Calculated properties

r2SCAN gives BaFe2Si2 in I4/mmm a resistivity times mean free path along worst axis of 200 ×10⁻¹⁶ Ω m². r2SCAN+rVV10 gives the 119Sn Mössbauer spectrum of HfSnSe4 in P2/m an isomer shift against CaSnO3 or SnO2 (Sn) of 1.43 mm/s, a quadrupole splitting (Sn) of -0.56 mm/s, a field gradient Vzz (Sn) of 6.69 ×10²¹ V/m² and a field gradient's asymmetry (Sn) of 0.13.